DFT results

When an O atom (neighbours Zn at 1.93 Å (which has 3 O), Zn at 1.97 Å (4 O), In at 2.11 Å (5 O), Zn at 2.26 Å (4 O); 3.2 Å from the defect) at interstitial H (charge -1; as H on metal; nearest metals Zn at 1.7 Å, Zn at 1.8 Å, In at 3.1 Å, In at 3.4 Å and Zn at 3.7 Å) in reduced-density amorphous InGaZnO4 (ρ = 5.24 g cm⁻³) is calculated with r2SCAN (remark: such values missed their lab check; a learned potential made the glass; the structure isn't a minimum in HSE06; usually not the lowest form at this charge; includes a lasting rearrangement of the glass), the C_Q(¹⁷O) is -2.48 MHz and the quadrupolar asymmetry parameter ηQ is 0.76.